YPt3B2 (yttrium platinum boride) [P6/mmm, #191] was studied in BEEF-vdW, where its enthalpy of formation equals -0.51 eV atom⁻¹.

copper aluminum disulfide [P4_2/m, #84] was studied in WC (remark: doubtful: it relaxed to a cell whose proportions differ from the given one's by over 8%), where its enthalpy of formation equals -0.72 eV atom⁻¹.

Within GGA-PBEsol, Ba2LaRhO6 (barium lanthanum rhodium oxide) [C2/m, #12] is found to have an enthalpy of formation of -2.38 eV atom⁻¹.

Zn2PbS3 (zinc lead sulfide) [P-3m1, #164] was studied in MACE-MPA-0 (machine-learned potential), where its enthalpy of formation equals -0.46 eV atom⁻¹.

Within HSE, Mg4AlGaO7 (magnesium aluminum gallium oxide) [P6_3/mmc, #194] (remark: doubtful: it includes the strain energy of another functional's geometry) is found to have an enthalpy of formation of -2.62 eV atom⁻¹.

Hf3AlC (hafnium aluminum carbide) [Cmcm, #63] was studied in GGA-PBEsol, where its enthalpy of formation equals -0.63 eV atom⁻¹.

CeNiCd [P-62m] was studied in HSE (remark: doubtful: it includes the strain energy of another functional's geometry), where its enthalpy of formation equals -0.28 eV atom⁻¹.

Y2Mg3Si2 (yttrium magnesium silicide) [C2/m, #12] was studied in r²SCAN, where its enthalpy of formation equals -0.50 eV atom⁻¹.

Within GGA-PBEsol, the Rh-Cu compound Rh2Cu7 [Fmmm, #69] is found to have an enthalpy of formation of 0.04 eV atom⁻¹.

Cd2Si2PAs3 [P1, #1] (P1 site ordering, fraction of unlike pairs = 58%) was studied in GGA-PBEsol, where its enthalpy of formation equals -0.02 eV atom⁻¹.

Within DFT-LDA, Ca4AsS2Cl [I4/mmm, #139] (remark: doubtful: it includes the strain energy of another functional's geometry) is found to have an enthalpy of formation of -2.06 eV atom⁻¹.

TiSn2NbTe8 (titanium tin niobium telluride) [P3m1, #156] was studied in BEEF-vdW, where its enthalpy of formation equals -0.26 eV atom⁻¹.

the Fe-Ga compound FeGa2 [Fddd, #70] was studied in GGA-PBEsol, where its enthalpy of formation equals -0.17 eV atom⁻¹.

Within r²SCAN, AlIn5P6 (aluminum indium phosphide) [P31m, #157] is found to have an enthalpy of formation of -0.43 eV atom⁻¹.

LaY3Si4 (lanthanum yttrium silicide) [Cm, #8] (Cm site ordering, fraction of unlike pairs = 44%) was studied in HSE (remark: doubtful: it includes the strain energy of another functional's geometry), where its enthalpy of formation equals -0.86 eV atom⁻¹.

Within PET-OMAD-S (machine-learned potential), ScTiN2 (scandium titanium nitride) [P4/mmm, #123] is found to have an enthalpy of formation of -2.01 eV atom⁻¹.

CoTi2Si2 (cobalt titanium silicide) [C2/m, #12] was studied in GGA-PBEsol, where its enthalpy of formation equals -0.85 eV atom⁻¹.

Within GGA-PBEsol, Ag5SnSb [P4/mmm] is found to have an enthalpy of formation of 0.05 eV atom⁻¹.

Within rVV10, Pt2NiPdTe8 (platinum nickel palladium telluride) [P-1, #2] is found to have an enthalpy of formation of -0.29 eV atom⁻¹.

Within DFT-LDA, Ga4P3As [I-42m, #121] is found to have an enthalpy of formation of -0.37 eV atom⁻¹.

Within r²SCAN+D3(BJ), phosphorus oxybromide [Pmn2_1, #31] is found to have an enthalpy of formation of -1.01 eV atom⁻¹. As measured, POBr3 (Pnma) has a formation enthalpy of -109.6 kcal/mol (298 K).

Within PBEsol+D3(BJ), Cd2ZnS2Se [I4mm, #107] (remark: doubtful: it includes the strain energy of another functional's geometry) is found to have an enthalpy of formation of -0.53 eV atom⁻¹.

La2Ga2In2O (lanthanum gallium indium oxide) [I4/mmm, #139] was studied in HSE, where its enthalpy of formation equals -0.88 eV atom⁻¹.

Within DFT-LDA, BeCdSeTe [P-4m2] is found to have an enthalpy of formation of -0.45 eV atom⁻¹.

Within HSE, the U-Ni-Sn compound UNiSn5 [P4/mmm, #123] (remark: doubtful: it includes the strain energy of another functional's geometry) is found to have an enthalpy of formation of -0.19 eV atom⁻¹.

Within OFR2, the Y-Sc-Sn compound YSc2Sn4 [Immm, #71] (remark: doubtful: it includes the strain energy of another functional's geometry) is found to have an enthalpy of formation of -0.52 eV atom⁻¹.

HfGeN2O [I4mm, #107] was studied in MS-B86bl, where its enthalpy of formation equals -1.06 eV atom⁻¹.

Sn3Mg4GeAs8 [P1, #1] was studied in PET-MAD-S 1.6 (machine-learned potential), where its enthalpy of formation equals -0.38 eV atom⁻¹.

Within RPA@r²SCAN, WRh3 [P63/mmc] is found to have an enthalpy of formation of -0.29 eV atom⁻¹.

Within GGA-PBEsol, Al6Rh2NiCo2Ru [Pmm2, #25] is found to have an enthalpy of formation of -0.79 eV atom⁻¹.

Within MACE-MPA-0 (machine-learned potential), In3P2As [I-4m2, #119] is found to have an enthalpy of formation of -0.24 eV atom⁻¹.

Within r²SCAN, the Ti-Ni-Ag-Al compound TiNiAgAl [F-43m, #216] is found to have an enthalpy of formation of -0.17 eV atom⁻¹.